{"compound": "BaSr3O4", "space_group": "Pm-3m", "system": "at 2 GPa", "method": "LDA", "calculated VBM–CBM gap [eV]": 2.28}